First-principles data

the gas-phase reaction LaCp3 + NH3 → LaCp2(NH2) + CpH was studied in ωB97M-V//PBE0-D3(BJ) (remark: not checked against measurements; the saddle lies below the separated products; the barrier from the reactants' complex may be much higher), where its one-step activation enthalpy at 298 K relative to the separated reactants equals 93.0 kJ mol⁻¹, its Δ‡G (one step, 298 K, 1 bar, from separated reactants) equals 133 kJ mol⁻¹, its Δ‡G (one step, 500 K, 1 bar, from separated reactants) equals 161 kJ mol⁻¹ and its Δ‡G (one step, 700 K, 1 bar, from separated reactants) equals 188 kJ mol⁻¹.
Within B3LYP-D4/C-PCM, the 2nd TS of Si-O scission in SiO$_2$ wet etching (etchant H$_3$PO$_4$, water solvent, cluster model Si(OH)F$_2$-OSiH$_3$) (3 further explicit waters, etchant at 1 mol/L, associative path; at this point: H transfer) is found to have an interatomic distance r(Si-O) for the bond to the departing group of 1.827 Å and a magnitude of the unstable-mode frequency of 344 cm-1.
Cl atom elimination from RuCl(OH) upon gas-phase electron capture to leave the Ru(OH)⁻ anion was studied in CCSD(T)//ωB97X-D3(BJ) (remark: not checked against measurements; a ground state's spin is unsure), where its thermochemical onset at 0 K equals 3.07 eV.
the third transition state in the aqueous cleavage of the Hf-O bond of Hf(OH)3-OHf(OH)3 (a cluster model of HfO2) by F⁻ (no further explicit waters, etchant at 1 mol/L, a path on which the metal first binds the new group; at this point: Hf-O breaks) was studied in ωB97M-V/SMD//B3LYP-D4, where its Wiberg bond index (WBI) for the Hf-O bond to the departing group equals 0.05, its IAO net charge q(Hf) of the central atom equals 1.87 e and its partial charge on the leaving oxygen from intrinsic atomic orbital analysis equals -0.89 e.
Si(CH$_3$)$_2$(OH)-CH$_3$ in an aqueous medium (before reaction begins at the bond denoted by the dash) was studied in B3LYP-D4/C-PCM, where its interatomic distance r(Si-C) for the bond to the departing group equals 1.867 Å.
An In atom (neighbours O at 2.08, 2.09, 2.11, 2.22 and 2.34 Å; nearest metal Ga at 3.13 Å; 2.48 Å from the defect) at an O vacancy (charge +1; the missing O was bonded to 3 In and 1 Zn; nearest metals Zn at 1.8 Å, In at 2.2 Å, In at 2.3 Å, In at 2.5 Å and In at 3.6 Å) in amorphous In-Ga-Zn-O (In:Ga:Zn = 5:1:3) was studied in LAK on r2SCAN geometries (remark: a learned potential made the glass; it may ionize in a larger cell; this form is never the stable one in HSE06), where its integrated s spin density within the atom's PAW sphere equals 0.003 electrons, its on-site p spin magnetisation within the PAW radius equals 0.000 electrons and its d-projected spin population within the atomic PAW sphere equals 0.001 electrons.
Within one-shot HSE06 on r2SCAN+rVV10 orbitals and geometries, a freestanding (11-20)-oriented film of wurtzite GaN (P63mc, 7 cation layers thick) (zero adsorbate coverage) (remark: not checked against measurements) is found to have an E$_{surf}$ (mean of both faces) of 1.88 J m-2 and a relative energy (bulk P63mc wurtzite taken as zero) of 478.5 meV per cation.
gaseous TaCl4(NEt2) (name: tetrachloro(diethylamido)tantalum) was studied in ωB97M-V//ωB97X-D3(BJ) (remark: not checked against measurements; the ion is at best metastable), where its adiabatic ionization energy (AIE) equals 8.37 eV.
the elementary step MoO$_2$I$_2$* + B* → MoO$_2$I* + BI* on Mo(110) was studied in harmonic transition-state theory on optB88-vdW//rev-vdW-DF2 (remark: the same calculation in rev-vdW-DF2 missed its lab check on barriers; a bond is so stretched that an adsorbate may be little more than its pieces), where its log10(k$_{rev}$/s⁻¹) at 300 °C, per site at unit coverages equals 8.4.
Within ωB97X-D3(BJ), the transition state of the gas-phase ligand exchange IrF6 + BCl3 → IrClF5 + BCl2F (quartet path, step 1 of 2) is found to have an Ir–F distance (bond broken in the reaction) of 2.13 Å, a Mayer bond order of the Ir–F bond broken in the reaction of 0.24, a B–Cl distance (bond broken in the reaction) of 2.44 Å, a Mayer bond order of the B–Cl bond broken in the reaction of 0.35, an Ir-Cl bond distance (bond that forms during the reaction) of 3.53 Å and a Mayer bond order of the Ir–Cl bond formed in the reaction of 0.03.
Within r2SCAN ΔSCF on r2SCAN+rVV10 geometries, an N atom (bonded to 3 C, and to Ru of the surface) of intact adsorbed NEt3 on uncovered (0001) face of ruthenium (θ = 0.99 nm⁻²) (remark: not checked against measurements) is found to have a core-level N 1s binding-energy shift (relative to N bonded to 3 C in gaseous NEt3, after adding the adsorbate-free surface's work function) of 0.77 eV, an initial-state part of the N 1s shift (relative to N bonded to 3 C in gaseous NEt3, after adding the adsorbate-free surface's work function) of 3.30 eV and a final-state (screening) part of the N 1s shift (relative to N bonded to 3 C in gaseous NEt3, after adding the adsorbate-free surface's work function) of -2.53 eV.
The reaction Hf* + 2 AlCl3(g) → [2 Al in Hf's place, with 2 Cl adsorbed]* + HfCl4(g) at a top Hf atom (originally bonded to 6 O) on bare (-111) surface of monoclinic HfO$_2$ (surface unit cell of 1.31 nm²) was studied in r2SCAN+rVV10 (remark: not checked against measurements), where its ΔE of the conversion reaction equals -3.17 eV.
the attack of HF$_2$⁻ in water that splits the Si–O bond of the anionic borosilicate glass model cluster [Si(OH)$_3$–OB(OH)$_3$]⁻ (3 additional explicit water molecules, 1 M etchant, associative mechanism) was studied in PBE0-D3(BJ)/SMD//B3LYP-D4 (remark: this method missed its lab check; the change with temperature is unreliable; continuum solvation is poor at so high a charge), where its log10 k (Eyring, per bond, k in s⁻¹, 80 °C, 1 M etchant) equals 2.1.
the aqueous cleavage of the Si-Cl bond of SiCl3-Cl by OH⁻ (3 further explicit waters, etchant at 1 mol/L, associative path) was studied in PBE0-D3(BJ)/SMD//B3LYP-D4 (remark: this method missed its lab check), where its Gibbs energy of activation at 25 °C taken as the largest increase from the reactants or any preceding minimum equals 55.8 kJ mol⁻¹ and its log10 k (Eyring, per bond, k in s⁻¹, 25 °C, 1 M etchant) equals 3.0.
Within r2SCAN meta-GGA, polar orthorhombic (Pca21) HfO$_2$ with Be on 3.12% of the cation sites and compensating vacancies on 1.56% of the O sites (no applied stress, one quasirandom Hf$_{31}$BeO$_{63}$ supercell, single-domain homogeneous reversal by way of the T phase (P4_2/nmc)) (remark: the same calculation in r2SCAN+rVV10 missed its lab check; the tetragonal structure is distorted; real films switch at far lower fields) is found to have an intrinsic coercive field for forward switching, from the steepest slope of the energy path of 14.2 MV/cm and an intrinsic E$_c$ from the steepest slope of the path (backward) of 13.9 MV/cm.
Within r2SCAN meta-GGA, Ru$_\text{i}$ diffusion in Nb$_2$N (space group P-31m, #162) (remark: not checked against measurements; a lower, disordered structure isn't counted) is found to have a migration barrier within the (001) plane of 0.47 eV, a 3D migration barrier of 1.30 eV and a transition-state solution energy of Ru, highest saddle, vs. elemental bulk Ru of 6.37 eV.
Within LAK, NP-LaPdSn (r2SCAN-relaxed structure, b < a < c) is found to have a mean Fermi velocity v$_F$ of 3.34 ×10⁵ m/s.
Within B3LYP-D4/C-PCM with no outer waters, [Ni(C$_2$H$_8$N$_2$)(H$_2$O)$_4$]²⁺(aq) (octahedral, triplet, ligand bound by 2 amine N; ligand, in any protonation state: ethylenediamine) is found to have a maximum harmonic vibrational wavenumber of 3828 cm-1.
an intermediate of the gas-phase ligand exchange Pt(CH3)2(cod) + Si2H6 → PtH(CH3)(cod) + CH3SiH2SiH3 (singlet, whose only reacting bonds are the old Pt-C and the new Pt-H; cod: 1,5-cyclooctadiene) was studied in r2SCAN-D4//ωB97X-D3(BJ) (remark: not checked against measurements), where its enthalpy relative to the separated reactants at 298 K equals 2.3 kJ mol⁻¹.
polar orthorhombic (Pca21) ZrO$_2$ with Lu on 6.25% of the cation sites and compensating vacancies on 1.56% of the O sites ((111) film, equibiaxial strain 0%, one SQS realization, cell contents Zr$_{30}$Lu$_2$O$_{63}$) was studied in r2SCAN+rVV10, where its mean Born dynamical charge of Lu equals 3.87 e, its mean Born dynamical charge of Zr equals 5.34 e and its mean Born dynamical charge of O equals -2.67 e.
Within r2SCAN+rVV10, a w-Ga$_{0.67}$Sc$_{0.33}$N(0001) capacitor (Al(111) electrodes, shorted, V = 0) (8 cation planes thick, ordered alloy with zigzag chains of the rarer cation, fcc Al strained to fit the film, single domain, planes counted from the interface that the polarization points away from) (remark: not checked against measurements; an electrode reconstructed; an interface reacted) is found to have an out-of-plane polar cation–anion displacement δ$_z$ in cation plane 7 of 0.59 Å and an out-of-plane polar cation–anion displacement δ$_z$ in cation plane 8 of 0.65 Å.
Within RPBE//r2SCAN+rVV10, the reaction InI* + 2 F* → In vacancy + InF2I(g) at a top In atom (originally bonded to 3 O and 3 F) on fluorinated bixbyite In2O3(111), with 3.4 F per nm² (1.78 nm² cell) (remark: not checked against measurements) is found to have an etch product desorption energy of 3.21 eV.
a free-standing (111) film of 3 cation layers cut from polar orthorhombic (Pca21) ZrO2 (polar axis c, bare) was studied in r2SCAN+rVV10 (remark: not checked against measurements; includes the effect of the field from its faces' net charge), where its surface excess stress per side of the slab, parallel to the 7.17 Å cell axis (negative if compressive) equals 3.10 N/m, its surface excess stress per side of the slab, at right angles to the 7.17 Å cell axis (negative if compressive) equals 2.44 N/m and its absolute excess shear stress per surface along the 7.17 Å lattice vector equals 0.27 N/m.
Within transition-state theory on optB88-vdW//r2SCAN+rVV10, RuO4 adsorbed on a full inhibitor layer of pivalic acid (bound by tBuCOOH + NH2* → C5H9O2* + NH3; 3.4 per nm²), less one molecule per cell, on NH$_2$/NH-terminated amorphous Si$_3$N$_4$ (4.3 NH$_2$/nm², 4.3 NH/nm²) (1.16 nm² surface unit cell) (remark: not checked against measurements; one patch of a glass that a learned potential made; the slab has a lower form; with estimated vibrations) is found to have an Arrhenius desorption activation energy of the intact molecule at 250 °C of 0.71 eV, a log10 k$_{des}$ (k$_{des}$ in s⁻¹) for desorption of the intact molecule at 150 °C of 6.9, a log10 k$_{des}$ (k$_{des}$ in s⁻¹) for desorption of the intact molecule at 250 °C of 8.6 and a log10 k$_{des}$ (k$_{des}$ in s⁻¹) for desorption of the intact molecule at 350 °C of 9.6.